According to HSE06+D3(BJ), a nanosheet of TaSn₂SSe₅ in Cm, No. 8 (number of layers: 1) (remark: doubtful) has a workfunction of 5.3 eV. At the r²SCAN level, a Gd_Ti center in cubic perovskite strontium titanium oxide (Gd doping level: 25%) shows a total spin moment m_s of the cell of 6 μ_B and a largest single-site spin moment (m_max) of 6.576 μ_B. According to HSE06@PBE, a Hf_Sn⁰ center in HfSn₂SiO₈ in Immm, No. 71 (24-site supercell) has a computed largest spacing between adjacent energy levels near the Fermi level of 4.230 eV and a computed ε(lowest unoccupied) − ε(highest occupied) of 4.230 eV. According to GGA-PBEsol, Zr substituting for Hf in Hf2TiCN2 in P-3m1 (1 in 8) has a substitution energy of 0.2 eV. According to r²SCAN, a neutral Sc vacancy (site 4 of 4) in Sc9HfAl2 in P4/mmm (24-atom cell, from the pure elements) has a defect formation enthalpy ΔH_f of 2.0 eV. According to HSE12s, the SrMg₂P₂ (112̄0) surface in P3̄m1, No. 164 (slab thickness = 6.4 Å) has a conduction band minimum below the vacuum level of 3.0 eV. According to PET-OMAD-S (machine-learned potential), tetragonal thallium monosulfide in I4/mcm, No. 140 has an E_f of -0.2 eV atom⁻¹. As measured, it has a formation enthalpy of -52.72 kJ/mol, or -0.2732 eV/atom (298 K). At the PET-OMat-S (machine-learned potential) level, BaRh₂In in P6₃/mmc, No. 194 (remark: without LO-TO splitting) shows a highest optical phonon frequency at Γ of 199 cm^-1. At the HISS+SOC level, the lanthanum diarsenide (001) surface in P2₁/c, No. 14 (slab thickness = 5.1 Å) shows a conduction band minimum below the vacuum level of 3.0 eV. At the SG4 level, a Vac_In⁰ center in HfAuIn in I4/mmm, No. 139 (30-site supercell) shows a density of states within about 0.4 eV of the Fermi energy of 0.450 states/eV per atom. At the r²SCAN level, YbOs2 in P63/mmc shows a unit cell dimension a of 5.270 Å. In the lab, it shows a = 5.268, c = 8.69 Å (MgZn2 type (C14)). According to GGA-PBEsol, Zn3CdGa2N2O4 in P1 has an E_f of -1.1 eV atom⁻¹. At the HISS level, CaMo₂O₄ in Imma, No. 74 shows a computed largest spacing between adjacent energy levels near the Fermi level of 3.452 eV, a computed ε(lowest unoccupied) − ε(highest occupied) of 3.452 eV and a largest single-site spin moment (m_max) of 1.902 μ_B. According to SCAN+rVV10, Pt₂Pd₅Al in Pbam, No. 55 has a density of states within about 0.4 eV of the Fermi energy of 0.987 states/eV per atom. At the HSEsol level, the Sc₅In₄Ga (110) surface in P4/mmm, No. 123 (slab thickness = 9.0 Å) (remark: doubtful: it includes the strain energy of another functional's geometry) shows a surface energy γ of 1.2 J m-2. At the HSE level, the (11-20) surface of In3AlAs4 in P3m1 (8.4 Å film) shows a conduction band minimum below the vacuum level of 3.7 eV. According to r²SCAN, the (100) surface of NbW8 in I4/mmm (19.0 Å film) has a surface energy γ of 4.3 J m-2. According to SevenNet-l3i5 (machine-learned potential), a Pbᵢ⁰ center in Pb₂Se₅ in P1, No. 1 (35-atom cell, Pb-rich growth conditions) has a defect formation enthalpy ΔH_f of -0.1 eV. At the EV93 level, Fe₂Co₃Pt₂Ni in C2, No. 5 shows a density of states within about 0.4 eV of the Fermi energy of 0.882 states/eV per atom, a DOS spin polarization near E_F of -57.01 % and a largest single-site spin moment (m_max) of 2.893 μ_B. According to GGA-PBEsol, the Co₄Ni (010) surface in Immm, No. 71 (slab thickness = 5.2 Å) has a mean nearest-neighbour (NN) spacing of 2.417 Å, a film thickness (nucleus to nucleus) of 3.452 Å and a shortest nearest-neighbor distance of 2.410 Å. According to HSE, the Fe₄Pt₄Ni (100) surface in I4/mmm, No. 139 (slab thickness = 16.1 Å) has a net magnetic moment μ of 1.7 μB/atom. According to SCAN+rVV10, a film with its surfaces parallel to the (101̄0) planes of barium monoxide (approx. thickness 8 Å, Sr instead of the outermost Ba) has a conduction band minimum below the vacuum level of 1.4 eV. At the GGA-PBEsol level, a Vac_Mg⁰ center in Ca₃Mg₄Ge₄ in C2/m, No. 12 (33-atom cell, chemical potentials of the pure elements) shows a defect formation enthalpy ΔH_f of 1.1 eV. According to rVV10, a nanosheet of TaWS₃Se in Pm, No. 6 (number of layers: 1) has an E_f of -0.8 eV atom⁻¹.